Calculations on Li2CuSn2 [No. 141] (r2SCAN-relaxed structure) with r2SCAN with spin–orbit coupling + Boltzmann transport with a constant mean free path (remark: the same calculation in r2SCAN missed its lab check) yield an apparent carrier density from the size of the mean Hall coefficient at 295 K of 1.26 ×10²² cm⁻³ and a Hall mobility at 295 K per nm of mean free path of 2.79 cm²/(V s).

With HSE06 + Boltzmann transport with a constant mean free path, we obtain for MoSi2-type Ti2Zn (r2SCAN-relaxed structure) (remark: the same calculation in r2SCAN missed its lab check) an apparent carrier density from the size of the mean Hall coefficient at 295 K of 10.6 ×10²² cm⁻³ and a Hall mobility at 295 K per nm of mean free path of 0.493 cm²/(V s).

Calculations on rubidium hexabromoantimonate(IV) [No. 225] (r2SCAN-relaxed structure) with r2SCAN + Boltzmann transport with a constant mean free path (remark: this method missed its lab check; without dispersion, so weakly bound layers or chains may lie too far apart) yield an apparent carrier density from the size of the mean Hall coefficient at 295 K of 1.07 ×10²² cm⁻³ and a Hall mobility at 295 K per nm of mean free path of 0.900 cm²/(V s).

Calculations on W3NiB3 [No. 63] (r2SCAN-relaxed structure, a < b < c) with PBEsol + Boltzmann transport with a constant mean free path (remark: the same calculation in r2SCAN missed its lab check) yield an apparent carrier density from the size of the mean Hall coefficient at 295 K of 3.06 ×10²² cm⁻³ and a Hall mobility at 295 K per nm of mean free path of 1.40 cm²/(V s).

With r2SCAN + Boltzmann transport with a constant mean free path, we obtain for PdGa5 [I4/mcm] (r2SCAN structure) (remark: this method missed its lab check; the bands' parts of the mean Hall coefficient nearly cancel, so unequal scattering could change even its sign; so anisotropic that a polycrystal's value can lie far from the mean) an apparent carrier density from the size of the mean Hall coefficient at 295 K of 2.58 ×10²² cm⁻³ and a Hall mobility at 295 K per nm of mean free path of 1.29 cm²/(V s).

With LAK + Boltzmann transport with a constant mean free path, we obtain for CaPdAl [No. 57] (after r2SCAN structural relaxation, unit cell with c < a < b) (remark: the same calculation in r2SCAN missed its lab check; so anisotropic that a polycrystal's value can lie far from the mean) an apparent carrier density from the size of the mean Hall coefficient at 295 K of 1.07 ×10²² cm⁻³ and a Hall mobility at 295 K per nm of mean free path of 2.71 cm²/(V s).

With LAK + Boltzmann transport with a constant mean free path, we obtain for dihafnium silicide [No. 140] (r2SCAN-relaxed structure) (remark: the same calculation in r2SCAN missed its lab check; so anisotropic that a polycrystal's value can lie far from the mean) an apparent carrier density from the size of the mean Hall coefficient at 295 K of 1.35 ×10²² cm⁻³ and a Hall mobility at 295 K per nm of mean free path of 2.18 cm²/(V s).

Calculations on antifluorite diiridium phosphide (r2SCAN-relaxed structure) with r2SCAN + Boltzmann transport with a constant mean free path (remark: this method missed its lab check; the lattice has imaginary phonons at 295 K in one or more functionals) yield an apparent carrier density from the size of the mean Hall coefficient at 295 K of 2.77 ×10²² cm⁻³ and a Hall mobility at 295 K per nm of mean free path of 2.45 cm²/(V s).

Calculations on dizirconium silicide [No. 140] (r2SCAN-relaxed structure) with PBEsol + Boltzmann transport with a constant mean free path (remark: the same calculation in r2SCAN missed its lab check; so anisotropic that a polycrystal's value can lie far from the mean) yield an apparent carrier density from the size of the mean Hall coefficient at 295 K of 2.19 ×10²² cm⁻³ and a Hall mobility at 295 K per nm of mean free path of 1.54 cm²/(V s).

With LAK + Boltzmann transport with a constant mean free path, we obtain for Sc5Pd4Si6 [No. 71] (r2SCAN-relaxed structure, a < b < c) (remark: the same calculation in r2SCAN missed its lab check; so anisotropic that a polycrystal's value can lie far from the mean) an apparent carrier density from the size of the mean Hall coefficient at 295 K of 2.31 ×10²² cm⁻³ and a Hall mobility at 295 K per nm of mean free path of 0.746 cm²/(V s).

Calculations on ScPdSi [No. 62] (r²SCAN geometry, b < a < c setting) with HSE06 + Boltzmann transport with a constant mean free path (remark: the same calculation in r2SCAN missed its lab check; so anisotropic that a polycrystal's value can lie far from the mean) yield an apparent carrier density from the size of the mean Hall coefficient at 295 K of 1.80 ×10²² cm⁻³ and a Hall mobility at 295 K per nm of mean free path of 1.80 cm²/(V s).

Calculations on antiperovskite Ti3InC [Pm-3m] (r2SCAN structure) with r2SCAN with spin–orbit coupling + Boltzmann transport with a constant mean free path (remark: the same calculation in r2SCAN missed its lab check) yield an apparent carrier density from the size of the mean Hall coefficient at 295 K of 2.81 ×10²² cm⁻³ and a Hall mobility at 295 K per nm of mean free path of 1.34 cm²/(V s).

Calculations on ZrCu2Zn [No. 225] (r2SCAN-relaxed structure) with LAK + Boltzmann transport with a constant mean free path (remark: the same calculation in r2SCAN missed its lab check) yield an apparent carrier density from the size of the mean Hall coefficient at 295 K of 1.74 ×10²² cm⁻³ and a Hall mobility at 295 K per nm of mean free path of 2.33 cm²/(V s).

With r2SCAN with spin–orbit coupling + Boltzmann transport with a constant mean free path, we obtain for B2 RuGa [Pm-3m] (r2SCAN structure) (remark: the same calculation in r2SCAN missed its lab check) an apparent carrier density from the size of the mean Hall coefficient at 295 K of 4.33 ×10²² cm⁻³ and a Hall mobility at 295 K per nm of mean free path of 2.43 cm²/(V s).

Calculations on YPb2 [Cmcm] (r2SCAN structure, axes c < a < b) with HSE06 + Boltzmann transport with a constant mean free path (remark: the same calculation in r2SCAN missed its lab check) yield an apparent carrier density from the size of the mean Hall coefficient at 295 K of 18.7 ×10²² cm⁻³ and a Hall mobility at 295 K per nm of mean free path of 0.220 cm²/(V s).

With r2SCAN + Boltzmann transport with a constant mean free path, we obtain for YRu2P2 [I4/mmm] (r2SCAN structure) (remark: this method missed its lab check) an apparent carrier density from the size of the mean Hall coefficient at 295 K of 1.47 ×10²² cm⁻³ and a Hall mobility at 295 K per nm of mean free path of 2.66 cm²/(V s).

Calculations on D022 titanium trialuminide (r2SCAN-relaxed structure) with r2SCAN + Boltzmann transport with a constant mean free path (remark: this method missed its lab check) yield an apparent carrier density from the size of the mean Hall coefficient at 295 K of 2.79 ×10²² cm⁻³ and a Hall mobility at 295 K per nm of mean free path of 1.56 cm²/(V s).

Calculations on Mg2Ir5AlB2 [No. 127] (r2SCAN-relaxed structure) with r2SCAN with spin–orbit coupling + Boltzmann transport with a constant mean free path (remark: the same calculation in r2SCAN missed its lab check; so anisotropic that a polycrystal's value can lie far from the mean) yield an apparent carrier density from the size of the mean Hall coefficient at 295 K of 2.31 ×10²² cm⁻³ and a Hall mobility at 295 K per nm of mean free path of 1.49 cm²/(V s).

With HSE06 + Boltzmann transport with a constant mean free path, we obtain for Rh7B3 [P63mc] (r2SCAN structure) (remark: the same calculation in r2SCAN missed its lab check) an apparent carrier density from the size of the mean Hall coefficient at 295 K of 20.0 ×10²² cm⁻³ and a Hall mobility at 295 K per nm of mean free path of 0.213 cm²/(V s).

With HSE06 + Boltzmann transport with a constant mean free path, we obtain for cubic perovskite ScRh3B (r2SCAN-relaxed structure) (remark: the same calculation in r2SCAN missed its lab check) an apparent carrier density from the size of the mean Hall coefficient at 295 K of 8.11 ×10²² cm⁻³ and a Hall mobility at 295 K per nm of mean free path of 0.548 cm²/(V s).

With r2SCAN + Boltzmann transport with a constant mean free path, we obtain for CaAu2Si2 [No. 139] (r2SCAN-relaxed structure) (remark: this method missed its lab check; the bands' parts of the mean Hall coefficient nearly cancel, so unequal scattering could change even its sign) an apparent carrier density from the size of the mean Hall coefficient at 295 K of 17.8 ×10²² cm⁻³ and a Hall mobility at 295 K per nm of mean free path of 0.235 cm²/(V s).

Calculations on LiLaBi2 [No. 129] (r2SCAN-relaxed structure) with HSE06 + Boltzmann transport with a constant mean free path (remark: the same calculation in r2SCAN missed its lab check; without dispersion, so weakly bound layers or chains may lie too far apart; so anisotropic that a polycrystal's value can lie far from the mean) yield an apparent carrier density from the size of the mean Hall coefficient at 295 K of 0.555 ×10²² cm⁻³ and a Hall mobility at 295 K per nm of mean free path of 3.63 cm²/(V s).

With r2SCAN + Boltzmann transport with a constant mean free path, we obtain for HfNiGe [No. 62] (r²SCAN geometry, b < a < c setting) (remark: this method missed its lab check; the bands' parts of the mean Hall coefficient nearly cancel, so unequal scattering could change even its sign; so anisotropic that a polycrystal's value can lie far from the mean) an apparent carrier density from the size of the mean Hall coefficient at 295 K of 0.360 ×10²² cm⁻³ and a Hall mobility at 295 K per nm of mean free path of 1.49 cm²/(V s).

Calculations on B2 ScCu [No. 221] (r2SCAN-relaxed structure) with PBEsol + Boltzmann transport with a constant mean free path (remark: the same calculation in r2SCAN missed its lab check) yield an apparent carrier density from the size of the mean Hall coefficient at 295 K of 10.7 ×10²² cm⁻³ and a Hall mobility at 295 K per nm of mean free path of 0.604 cm²/(V s).